Computed values

amorphous In-Ga-Zn oxide (In:Ga:Zn = 3:2:1), O atom (neighbours Ga at 1.84 Å (which has 4 O), Zn at 2.11 Å (5 O), In at 2.18 Å (6 O), In at 2.20 Å (6 O)), defect-free, quenched sample 5, 1 eV broadening, energy scale calibrated to ZnO's measured peak
functional: r2SCAN with a full core hole
remark: not checked against measurements; a learned potential made the glass
O K-edge XANES peak height (absolute cross section, peak 1 of 2): 1.14 Mb
absolute height of the 2nd of 2 peaks in the oxygen K-edge absorption spectrum: 0.59 Mb

amorphous Ga2O3, O atom (bonded to 4 Ga; 3.42 Å from the defect) at an O vacancy holding two H (charge +2; as one H on metal and a hydroxyl; the missing O was bonded to 3 Ga; nearest metals Ga at 1.9 Å, Ga at 2.3 Å, Ga at 2.5 Å, Ga at 2.7 Å and Ga at 2.9 Å)
functional: r2SCAN
remark: not checked against measurements; a learned potential made the glass; without the cell's charged background, about 0.2 eV higher per unit of positive charge; with the core hole its sign may differ
initial-state chemical shift of the O 1s binding energy from its mean in the defect-free film: -0.07 eV
O 1s binding energy shift in the initial-state approximation, relative to the same atom without the defect: 0.04 eV

single Zn atom adsorbed on monolayer hexagonal BN
functional: HSE06+D3(BJ)//r2SCAN+rVV10
remark: the same calculation in r2SCAN+rVV10 missed its lab check on metal adatoms
adsorption energy relative to the free atom (negative = bound): -0.227 eV

rutile (TiO2), mercury atom occupying a titanium lattice site, charge -1, spin 1/2, about Ci symmetry, nucleus: Ti with 6 O at 1.83 to 2.00 Å, 3.0 Å from the atom with the most spin, mean of 2 alike
functional: r2SCAN on HSE06 geometries
remark: this charge is never the stable one
⁴⁷Ti QCC: 29.1 MHz
Voronoi atomic spin population ρ: -0.009 electrons

gaseous Rh(CH3CH(CH3)O)F5
functional: ωB97M-V//ωB97X-D3(BJ)
remark: spin-contaminated; a ground state's spin is unsure; a species has a lower, rearranged form
energy of the quartet relative to the doublet: 2.2 kJ/mol

CH3CHCH2 on Al/Co-terminated CoAl(110) in the presence of preadsorbed AlCl (6.6 × 10¹⁴ cm⁻²), periodic surface cell of 0.91 square nanometres
functional: rev-vdW-DF2
shortest adsorbate-to-substrate C–Co bond distance: 2.02 Å
shortest adsorbate-to-substrate C–Al bond distance: 2.22 Å
shortest adsorbate-to-substrate H–Co bond distance: 1.68 Å
d_max(C-H) within the adsorbate: 1.20 Å
maximum C-C bond length within the adsorbate: 1.51 Å

H diffusion along the Σ9 (114)[1-10] symmetric tilt grain boundary in bcc W
functional: RPBE
remark: the same calculation in r2SCAN missed its lab check
substitutional hydrogen energy relative to the most stable hydrogen state there: 1.85 eV
energy difference between interstitial H and the most stable state of H there: 0.00 eV

α-cristobalite SiO2(101) with 4.9 NH2 per nm², etch step (*O)3Si(NH2) + HCl(g) → (*O)2SiCl(NH2) + *OH (HCl breaking the Si-O back bond), 1.63 nm² cell
functional: RPBE//r2SCAN+rVV10
remark: r2SCAN+rVV10 missed its lab check on barriers; a higher saddle may lie on the way; the surface is metastable, as it has a lower form
transition-state energy minus the sum of the isolated reactant energies: 1.57 eV
backward barrier: 0.27 eV

one O atom on free-standing monolayer 1H-MoS2 with two S vacancies, one in each face and as close as they can be
functional: HSE06-D3(BJ) on r2SCAN+rVV10 geometries
remark: barely checked against measurements
BE at the most stable site (vs. gas-phase atom, positive if bound): 6.88 eV
deepest-site energy referenced to half the gas-phase O2 energy, negative if favorable: -4.20 eV
energy of the most stable site referenced to the pristine-sheet adatom: -3.67 eV

amorphous indium-zinc oxide (2:1 In:Zn), O atom (bonded to 2 In and 1 Zn; 3.79 Å from the defect) at interstitial H (charge -1; as a hydroxyl; nearest metals In at 2.4 Å, In at 2.5 Å, In at 2.6 Å, Zn at 2.6 Å and In at 2.9 Å)
functional: r2SCAN
remark: such values missed their lab check; a learned potential made the glass; the structure isn't a minimum in HSE06; it may ionize in a larger cell; metals trap two of the electrons, and in HSE06 such forms are almost never as stable as charge +1; includes a lasting rearrangement of the glass
¹⁷O quadrupole coupling constant (C_Q): 4.57 MHz
asymmetry parameter of the nuclear quadrupole interaction: 0.47

short-circuited Ni(001)/wurtzite AlN(0001)/Ni(001) capacitor, 8 cation planes thick, fcc Ni strained to fit the film, abrupt single-domain model, at the interface that the polarization points toward
functional: r2SCAN+rVV10
remark: not checked against measurements; the electrode is strained by up to 5.8%
areal density of contacts between aluminum in the film and nickel in the electrode: 25.2 per nm²
shortest Al(film)–Ni(electrode) distance: 2.41 Å
average Al(film)–Ni(electrode) contact distance: 2.63 Å

wurtzite GaN (P6_3mc), complex of a boron atom occupying a gallium lattice site and a missing nitrogen atom, M_tot = 0 μ_B at q = +3, M_tot = 1 μ_B at q = +2
functional: DD-r2SCAN + one-dimensional multiphonon theory with HSE06 coupling
remark: one charge is never the lowest (negative U); the repulsion is overstated; such values missed their lab check badly, and real capture can be far faster
σ_p (direct multiphonon, 300 K, q = +2): 6.3e-20 cm²

NbN (P-6m2), Ga migration by the interstitial mechanism
functional: RPBE on r2SCAN geometries
remark: not checked against measurements
activation energy for migration within the (001) plane: 1.99 eV
E_m (3D), upper bound: 2.92 eV
highest saddle-point energy along the Ga diffusion path relative to bulk Ga: 11.43 eV

zincblende GaP (F-43m), complex of a silicon atom occupying a gallium lattice site and a zinc atom occupying a gallium lattice site, charge 0, Cs symmetry, local vibrational mode: the 2nd highest of 3
functional: HSE06 at r2SCAN's lattice
harmonic vibrational frequency (64-site supercell, single k-point): 463 cm⁻¹

a-In-Ga-Zn-O (In:Ga:Zn = 2:3:1) containing an O_i defect, at the position where it settles into a peroxide moiety at charge 0, one O bridging In atoms at 2.11 and 2.17 Å, the other bridging In atoms at 2.12 and 2.12 Å
functional: r2SCAN
remark: a learned potential made the glass; not checked against measurements, and a related check on crystals missed; a single hole may be bound too weakly; one site in one model; includes a lasting rearrangement of the glass; a lower form of another sort isn't counted; the holes would rather be in the valence band
effective electron–electron correlation energy U: -0.50 eV

SiCl4* → SiCl3* + Cl* on Si-terminated Mo3Si(110) with 4.4 Cl nm⁻² preadsorbed, periodic surface cell of 1.35 square nanometres
functional: rev-vdW-DF2
remark: this method missed its lab check on clean surfaces' barriers; DFT didn't follow the whole path; it binds differently on the clean surface; the clean surface's value is doubtful
difference in gas-referenced transition-state energy between the covered and clean surfaces (covered − clean): -0.10 eV

hydroxylated hexagonal La2O3(0001) (10.0 OH/nm²), surface O atom (bonded to 3 La, and to Mo of the adsorbate; 0.8 Å below the adsorbate-free surface's top heavy atom) beside intact adsorbed MoO2Cl2, surface coverage 0.83 nm⁻²
functional: r2SCAN on r2SCAN+rVV10 geometries
remark: one of several forms of this termination; the surface is metastable, as it has a lower form; partly dissociated, with a bond stretched by over 18%; a bond of the surface opens; a little less sure, as it converged slowly
Bader atomic charge q(O) in the core-hole final state, hole charge counted: -0.76 e

amorphous Ga-Zn oxide (Ga:Zn = 1:2), O atom (bonded to 1 Ga and 3 Zn; 3.30 Å from the defect) at an O vacancy (charge +2; the missing O was bonded to 3 Zn; nearest metals Zn at 1.8 Å, Zn at 1.9 Å, Ga at 3.0 Å, Ga at 3.1 Å and Ga at 3.2 Å)
functional: r2SCAN
remark: not checked against measurements; a learned potential made the glass; includes a lasting rearrangement of the glass; without the cell's charged background, about 0.2 eV higher per unit of positive charge; with the core hole its sign may differ
initial-state chemical shift of the O 1s binding energy from its mean in the defect-free film: 0.68 eV
O 1s binding energy shift in the initial-state approximation, relative to the same atom without the defect: 0.25 eV

Al (Fm-3m), Ru_Al–F_Al pair (with F off-center), 108-site cell, d_pair = 3.44 Å, site-to-site distance 4.88 Å, 2 host neighbors in common, CN(F–Al) = 3
functional: RPBE on rescaled r2SCAN geometries
remark: the same calculation in r2SCAN missed its lab check on indium's pairs in Cu and Ag; may include binding to the vacancy beside F; may not be converged with the k-mesh
E_b (positive if bound): 0.076 eV

an O vacancy near the interface of amorphous Al2O3 on amorphous SiO2, 0.5 Å into the amorphous SiO2 from interface 1
functional: HSE06
remark: one site in one model; a metastable level; a lower state of another sort isn't counted; this method missed its lab check
thermodynamic charge-state transition energy (+2/+1) measured from the valence band top of amorphous Al2O3: 2.68 eV

t-phase ZrO2 (P42/nmc) with 6.25% Tm (cation-site basis) and 1.56% compensating O vacancies (O-site basis), zero stress, one Zr30Tm2O63 special quasirandom structure (SQS)
functional: HSE06
remark: not checked against measurements
minimum pseudocubic lattice parameter: 5.089 Å
intermediate axis length of the pseudocubic unit cell: 5.094 Å
length of the longest pseudocubic cell edge: 5.179 Å

GaAs (F-43m) with C on 6.25% of the Ga sites (1.4×10²¹ cm⁻³), periodic array of neutral dopants, at the undoped r2SCAN lattice, no spin-orbit coupling
functional: HSE06 on r2SCAN geometries
remark: not checked against measurements; unreliable, as the coarse k-mesh may polarize the carriers falsely; its carriers are neither clearly free nor bound
valence band edge spin splitting (minority minus majority): 0.018 eV

cristobalite-like GeSe2 (I-42d), Li on Ge's site
functional: DD-RSH-CAM
remark: this charge state isn't settled
nearest-neighbour distance d_NN of Li (neighbour: Se), charge +3: 2.58 Å
distance of the Li atom from the lattice site, charge +3: 2.54 Å
nearest-neighbour distance d_NN of Li (neighbour: Se), charge +1: 2.54 Å
distance of the Li atom from the lattice site, charge +1: 2.14 Å
nearest-neighbour distance d_NN of Li (neighbour: Se), charge 0: 2.49 Å
distance of the Li atom from the lattice site, charge 0: 2.09 Å

monoclinic HfO2 (P2_1/c), niobium atom occupying a hafnium lattice site, charge 0, spin 1/2, about C1 symmetry, nucleus: O with 1 Nb at 2.04 Å and 2 Hf at 2.04 to 2.14 Å, 2.04 Å from the atom with the most spin
functional: DD-PBE0 on HSE06 geometries
Fermi contact hyperfine coupling a_iso of ¹⁷O: 2.39 MHz
electron–nuclear dipolar coupling constant T for ¹⁷O (A∥ = A_iso + 2T): -3.97 MHz
¹⁷O quadrupole coupling constant: -1.46 MHz
Voronoi atomic spin population ρ: 0.033 electrons

Ta (Im-3m), interstitial nitrogen diffusion
functional: r2SCAN+rVV10 + harmonic transition-state theory on rescaled r2SCAN geometries and vibrations
remark: the same calculation in r2SCAN missed its lab check on diffusivities
common logarithm of the diffusion constant in m² s⁻¹ at 100 °C: -27.3
common logarithm of the diffusion constant in m² s⁻¹ at 400 °C: -18.1
common logarithm of the diffusion constant in m² s⁻¹ at 800 °C: -13.8
effective activation energy of diffusivity, −k_B d(ln D)/d(1/T), at 400 °C: 1.53 eV
log₁₀[D₀/(m² s⁻¹)] at 400 °C: -6.6

gaseous Y(iPr)Cl, name: chloro(isopropyl)yttrium
functional: ωB97M-V//ωB97X-D3(BJ)
remark: not checked against measurements
electron affinity (adiabatic, anion rearranged): 1.01 eV

amorphous gallium-zinc oxide (2:1 Ga:Zn), H atom (of a hydroxyl; nearest O at 0.977 and 2.31 Å; its O has Ga at 1.89 Å (which has 4 O), Zn at 2.15 Å (4 O), Zn at 2.15 Å (5 O)) at interstitial H (charge +1; as a hydroxyl; nearest metals Ga at 2.3 Å, Zn at 2.6 Å, Zn at 2.6 Å, Ga at 3.1 Å and Zn at 3.1 Å)
functional: LAK on r2SCAN geometries
remark: such values missed their lab check, which had only other elements; a learned potential made the glass
²H QCC (C_Q): 0.264 MHz
asymmetry parameter of the nuclear quadrupole interaction: 0.08

Si(111)-(2×2) with adatoms, clean, reaction SiF4(g) → SiF3* + F* (dissociative adsorption; SiF3 goes to the Si rest atom and F to the Si adatom) at an adatom and the nearest rest atom (bare Si and bare Si), computational cell spanning 1.54 nm^2
functional: RPBE//r2SCAN+rVV10
remark: r2SCAN+rVV10 missed its lab check on barriers
activation energy E_a measured from the adsorbed state: 0.54 eV
energy of the activated complex with the isolated reactants taken as zero: 0.63 eV
reverse activation barrier E_a,r: 1.83 eV
overall barrier E_b (biggest climb from any state to a downstream state in the energy diagram): 0.63 eV

reaction Al(Me-amd)(CH3)* → Al(Me-amd)* + CH3* on Al-terminated NiAl(100), Me-amd: N,N'-dimethylacetamidinate
functional: harmonic transition-state theory on optB88-vdW//rev-vdW-DF2
remark: the same calculation in rev-vdW-DF2 missed its lab check on barriers; the barrier may be too low, as DFT didn't follow the whole path
log10 of the forward rate constant in s⁻¹ at 200 °C: 0.4
log10 of the forward rate constant in s⁻¹ at 300 °C: 2.4
log10 of the forward rate constant in s⁻¹ at 400 °C: 3.9
log10 of the backward rate constant in site⁻¹ s⁻¹ at 300 °C and unit coverages: 2.5

clean Si0.5Ge0.5(100)-p(2×2) with buckled dimers, Al atom (bonded to 3 Cl, and to Ge of the surface) of intact adsorbed AlCl3, surface coverage 0.82 nm⁻²
functional: r2SCAN ΔSCF on r2SCAN+rVV10 geometries
remark: its lab check passed, but had no case like this; one random arrangement of the alloy; its calibration, in a metal, may not carry over
Al 2p3/2 BE (vs. E_vac of the adsorbate-free surface, one-point calibration to experiment): 79.42 eV

Ti72W18N10 as a non-crystalline solid, prepared by the melt-quenching technique
functional: PBEsol
remark: a learned potential made the glass
mass density ρ: 7.47 g/cc

diamond(111), with one H on each top C atom, ordered monolayer of the alkene C10H20 (C-H* + R-CH=CH2 → C-CH2CH2R*, R = octyl)
functional: optB88-vdW on rev-vdW-DF2 geometries
remark: this kind of calculation missed its lab check
grafting density σ with minimum energy per molecule (σ = 3.65, 4.56 or 5.21): 4.56 molecules/nm²